Simulation summary

Calculations on an O atom (bonded to Ru, and to Hf of the surface) of intact adsorbed RuO4 on hydroxylated (001) surface of monoclinic HfO₂ with 7.6 bridging OH groups per nm² (θ = 0.95 nm⁻²) with r²SCAN+rVV10 yield a bond length O-Ru of 1.72 Å, a bond length O-Hf (to the surface) of 2.38 Å and a height above the adsorbate-free surface's top heavy atom of 1.1 Å.